formula; system; method; remark; result
gallium vacancy near the interface of Al2O3 with the As-terminated (001) surface of In0.5Ga0.5As; 2.4 Å into the In0.5Ga0.5As from interface 1, the upper As-terminated (001) face of In0.5Ga0.5As against Al2O3, at a site bonded to 4 As; r2SCAN; "one site in one model; one charge is only metastable; includes a wider rearrangement of the stack; not converged with the cell's size; a lower state of another sort isn't counted; the same calculation in HSE06 missed its lab check"; transition level above valence band of In0.5Ga0.5As (0/-1) -0.80 eV
gallium vacancy near the heterointerface of pseudomorphic In0.5Ga0.5As grown on InP(001); 5.2 Å into the In0.5Ga0.5As from interface 1, at a site bonded to 4 As; r2SCAN; "one site in one model; one charge is only metastable; the same calculation in HSE06 missed its lab check"; transition level above valence band of In0.5Ga0.5As (-2/-3) 0.39 eV